Calculations on LaScO3 (lanthanum scandate) (space group P3m1, no. 156) with DFT (PBEsol) yield a hole mass (harmonic mean over directions) of 1.982 m_e.

With DFT (PBEsol), we obtain for MgCd2ZnO4 (space group Pm, no. 6) (uniaxial [001] strain of +2%) a hole mass (harmonic mean over directions) of 0.352 m_e, an energy relative to the unstrained cell of 1.396 meV/atom and a uniaxial stress, positive in tension of 1.560 GPa.

Calculations on Mg3Cd4HgSe8 (space group Pm, no. 6) (biaxially strained by +2% in the (010) plane) with TPSS yield a hole mass (harmonic mean over directions) of 0.311 m_e.

With DFT (PBEsol), we obtain for GeSi7 (space group Cm) (+3.6% biaxial strain in the (001) plane, other dimensions held) (remark: doubtful: the gap is so narrow that the bands may be inverted) a hole mass (harmonic mean over directions) of 0.184 m_e.